First-principles data

## HfNbO4 (space group I41/amd), (100)-plane biaxial strain: +1.5%
PET-OMAD-S (machine-learned potential) results
energy relative to the unstrained cell: 8.299 meV/atom
mean in-plane stress, positive in tension: 8.437 GPa

## FeNiP (space group Pm), (010)-plane biaxial strain: -1%
GGA-PBE results
lattice constant a: 5.742 Å
lattice constant b: 3.427 Å
lattice constant c: 5.773 Å
density: 7.351 g/cm³
mean distance to the nearest neighbour: 2.216 Å
shortest distance from Fe to its first shell of neighbours: 2.141 Å

## Ta3SbN4O4 (space group Cm)
GGA-PBE results
remark: doubtful
mean electron effective mass: 0.97 electron masses

## LuGa3O6 (space group Cm), (010)-plane biaxial strain: +1.2%
GGA-PBE results
volume: 12.3 Å³ per atom